[r2SCAN+rVV10] triclinic C9H10NO9Sm in P-1, no. 2: hole effective mass at 4° from the b axis = 45 m_0
[r2SCAN] monoclinic NpCe2Li3Se6 in C2/m, no. 12: magnitude of the Ce spin magnetic moment with spin-orbit coupling = 1.01 Bohr magnetons, magnitude of the Np spin magnetic moment with spin-orbit coupling = 3.55 Bohr magnetons
[r2SCAN] trigonal PtFe8Nb3 in P3m1, no. 156: magnitude of the Pt spin magnetic moment with spin-orbit coupling = 0.23 Bohr magnetons, net spin moment with SOC = 17.55 μB per formula unit
[r2SCAN] orthorhombic Sn4PtRhBa2 in Amm2, no. 38: 450 nm reflectance = 41 %, 550 nm reflectance = 40 %, 633 nm reflectance = 40 %, 650 nm reflectance = 40 %
[r2SCAN] orthorhombic Au2SrSi in Cmcm, no. 63: hyperbolic window width = 0.00 eV, mean imaginary dielectric constant ε₂ due to interband transitions at wavelengths of 800 to 2500 nm = 26
[r2SCAN] tetragonal SnV2Ti in P42/mmc, no. 131: 450 nm reflectance = 50 %, 550 nm reflectance = 54 %, 633 nm reflectance = 54 %, 650 nm reflectance = 53 %
[r2SCAN+U] Li4FeNbTe2O12 in P1: n-type DOS effective mass = 0.99 m_0, conduction-band effective DOS at 300 K = 2.5e+19 cm^-3, separation between the lowest conduction band and the next one of the same spin = 0.47 eV, hole effective mass mh* = 6.5 m_0, hole density-of-states effective mass = 11 m_0, valence band effective density of states Nv at 300 K = 9.6e+20 cm^-3
[r2SCAN+U] RbFe(HPO3)2 in P63mc: n(Rb 4p) per atom summed over filled states = 6.0, rubidium 4p band centre (filled states only, valence band top at zero) = -8.53 eV, n(Fe 3d) per atom summed over filled states = 5.6, iron 3d band centre (filled states only, valence band top at zero) = -5.92 eV, n(H 1s) per atom summed over filled states = 1.1, hydrogen 1s band centre (filled states only, valence band top at zero) = -3.96 eV
[r2SCAN] tetragonal ordered Hf0.2Zr0.8Co in P4/mmm, no. 123: mean imaginary dielectric constant ε₂ due to interband transitions at wavelengths of 800 to 2500 nm = 17
[r2SCAN+rVV10] tetragonal Hg2GePo4 in I-4, no. 82: real part of the dielectric function at 633 nm = 11, imaginary part of the dielectric constant at a wavelength of 633 nm = 17
[r2SCAN] monoclinic In2Au7AgSb2 in C2/m, no. 12: n(In 5p) per atom summed over filled states = 2.0, In 5p-band center vs. EF (occupied states) = -3.56 eV, n(Sb 5s) per atom summed over filled states = 1.8, Sb 5s-band center vs. EF (occupied states) = -9.16 eV, n(Sb 5p) per atom summed over filled states = 3.3, Sb 5p-band center vs. EF (occupied states) = -3.33 eV
[r2SCAN+rVV10 shifted to the HSE06 gap] triclinic BiSe2 (bismuth diselenide) in P1, no. 1: calculated onset–gap separation (E_onset − E_gap) = 0.32 eV, absorption threshold for vertical transitions at α = 10 μm⁻¹ = 1.77 eV, direct contribution to the absorption coefficient at 589 nm = 23 per μm, photovoltaic efficiency limit of a 0.5 μm film from direct optical transitions = 22.8 %
[r2SCAN+rVV10] monoclinic GaLaSe2 in Cm, no. 8: ΔHf = -1.61 eV atom⁻¹
[r2SCAN] tetragonal Zn2Zr5Sb in I4/mcm, no. 140: DOS at the Fermi level = 0.68 per eV per atom
[r2SCAN] tetragonal AuPt9Mg2 in P4/mmm, no. 123: unscreened plasma energy of the conduction electrons = 5.01 eV, unscreened plasma energy (minimum over polarisation directions) = 4.33 eV, plasmonic quality factor −ε1/ε2 at 633 nm = 0.74, solar absorptance αs (opaque) = 27 %, luminous transmittance of a 10 nm thick film = 22 %, hyperbolic window width = 0.00 eV
[r2SCAN+rVV10] orthorhombic C6H4Ag2N8 in Pna21, no. 33: E(VB) − E(VB−1) = 0.00 eV